crystal; symmetry; theory; remark; energy relative to the composition-weighted average of WCl₃Br and MoCl₃Br in their Immm forms [meV atom⁻¹]
MoWCl₆Br₂; Imm2; HSE; doubtful: it includes the strain energy of another functional's geometry; -7.002